Simulation summary

[HSE06] TaOsSb (F-43m, no. 216), (110) surface, 13.1 Å thick film: valence band maximum below the vacuum level = 4.38 eV
[HSE06] BiAsSe (Pnma, no. 62), (110) surface, 7.0 Å thick film: valence band maximum below the vacuum level = 4.95 eV
[HSE06] MgCuP (P-62m), (10-10) surface, 21.7 Å film: valence band maximum below the vacuum level = 3.10 eV
[HSE06] AcZnAsO (P4/nmm, no. 129), (100) surface, 4.1 Å thick film: valence band maximum below the vacuum level = 4.59 eV
[PBEsol] KTl2Br3 (Immm), (010) surface, 13.1 Å film: valence band maximum below the vacuum level = 5.33 eV
[r2SCAN] CaBe2N2 (I4/mcm, no. 140), (100) surface, 5.5 Å thick film: valence band maximum below the vacuum level = 4.80 eV
[SOGGA] Sr2La2O5 (Cmce), (001) surface, 10.2 Å film: valence band maximum below the vacuum level = 3.88 eV
[r2SCAN] CaAlAsO (P63mc), (11-20) surface, 7.8 Å film: valence band maximum below the vacuum level = 4.91 eV
[MS0] ordered In0.5Ga0.5As, (110) surface slab, film thickness ~8 Å: valence band maximum below the vacuum level = 5.07 eV
[r2SCAN] ordered YAs0.2Sb0.8 (I4/mmm, no. 139), (100) surface, 4.3 Å thick film: valence band maximum below the vacuum level = 4.44 eV
[HSE06@PBE] PbZnO2 (P4mm, no. 99), free-standing 2D crystal, thickness 1 layer (remark: doubtful): valence band maximum below the vacuum level = 5.29 eV
[r2SCAN+D3(BJ)] Na2PdCl6 (R-3, no. 148), free-standing 2D crystal, thickness of 3 layers: valence band maximum below the vacuum level = 8.09 eV
[PBEsol] BaAg2GeS4 (I222, no. 23), (001) surface, 15.9 Å thick film: valence band maximum below the vacuum level = 4.79 eV
[revTPSS] Ga6Te2Se3S (Cm), sheet, 2 layers (remark: doubtful): valence band maximum below the vacuum level = 5.55 eV
[PBEsol] ordered Hf0.75Ti0.25Se2, free-standing 2D crystal: valence band maximum below the vacuum level = 5.28 eV
[TM] CrSeI (P2_1/m, no. 11), free-standing 2D crystal, thickness 1 layer: valence band maximum below the vacuum level = 5.35 eV
[r2SCAN] CsHgFCl2 (P2_1/m, no. 11), (010) surface, 4.5 Å thick film (remark: doubtful: the cells may differ in a second way, such as a distortion that only some of them made, so their differences needn't come from the stated change): valence band maximum below the vacuum level = 6.72 eV
[LDA] BaMgBiH (P4/nmm), (100) surface, 4.7 Å film: valence band maximum below the vacuum level = 3.36 eV
[HSE06+SOC] ordered WS1.5Te0.5, free-standing 2D crystal (remark: doubtful): valence band maximum below the vacuum level = 5.97 eV
[HSEsol+SOC] AgBi2S3F (P2_1/m, no. 11), (010) surface, 9.8 Å thick film: valence band maximum below the vacuum level = 5.48 eV
[HSE06] Na2HfI6, sheet: valence band maximum below the vacuum level = 7.20 eV
[N12] YbF3, (010) surface slab, film thickness ~10 Å (remark: 4f levels left out): valence band maximum below the vacuum level = 9.36 eV
[LDA] ordered Ga0.6Al0.4As (I-4m2, no. 119), (100) surface, 8.0 Å thick film: valence band maximum below the vacuum level = 5.16 eV
[TASK] ScSCl (Pmmn, no. 59), free-standing 2D crystal, thickness of 2 layers: valence band maximum below the vacuum level = 7.25 eV